Calculated properties

[r2SCAN] K2Am2Ti3O10 (No. 42): magnetisation = 0.63 T
[r2SCAN] NaCaCuF6 (No. 163): magnetisation = 0.19 T
[r2SCAN] Sc2Bi (No. 129): magnetisation = 0.075 T, spin polarisation at Fermi level = 11 %
[r2SCAN] FePd6Pt3 (No. 11): magnetisation = 0.49 T, spin polarisation at Fermi level = -36 %
[r2SCAN+rVV10] Na2NbI6 (No. 148): magnetisation = 0.035 T
[r2SCAN+U] Ac2ZnFeO6 (No. 12): magnetisation = 0.37 T, spin polarisation at Fermi level = 100 %
[r2SCAN] Ra2CaReO6 (Fm-3m): magnetisation = 0.077 T, spin polarisation at Fermi level = 99 %
[r2SCAN] La2Ni15Au2 (R-3m): magnetisation = 0.32 T, spin polarisation at Fermi level = -69 %
[r2SCAN] TaV2Sn (Ama2): magnetisation = 0.16 T, spin polarisation at Fermi level = -37 %
[r2SCAN+rVV10] K2SrPaS4 (No. 10): magnetisation = 0.052 T
[r2SCAN] FeRhPd2 (No. 99): magnetisation = 1.00 T, spin polarisation at Fermi level = -43 %
[r2SCAN+U] CaMn2O(PO4)2 (No. 62): magnetisation = 0.56 T
[r2SCAN] Ti3Rh2Pd (P4/mmm): magnetisation = 0.22 T, spin polarisation at Fermi level = 25 %
[r2SCAN+U] GeV3O9 (No. 9): magnetisation = 0.062 T
[r2SCAN+rVV10] ordered NbTe1.5Se0.5 (No. 187): magnetisation = 0.13 T, spin polarisation at Fermi level = -30 %
[r2SCAN] CsNpF6 (No. 148): magnetisation = 0.15 T
[r2SCAN] Fe2Co3 (No. 166): magnetisation = 2.34 T, spin polarisation at Fermi level = -48 %
[r2SCAN] Rb2NaEuF6 (No. 87): magnetisation = 0.40 T
[r2SCAN+U] Ac2CoMnO6 (No. 225): magnetisation = 0.57 T
[r2SCAN] CrRh5Pt6 (No. 71): magnetisation = 0.062 T, spin polarisation at Fermi level = -9 %
[r2SCAN] TiV2W (No. 225): magnetisation = 0.54 T, spin polarisation at Fermi level = -42 %
[r2SCAN] Ba5Sr6 (No. 71): magnetisation = 0.003 T, spin polarisation at Fermi level = 12 %
[r2SCAN+U] FeV5(PO4)6 (No. 1): magnetisation = 0.082 T
[r2SCAN] Ti6Nb2Mo (No. 164): magnetisation = 0.37 T, spin polarisation at Fermi level = 20 %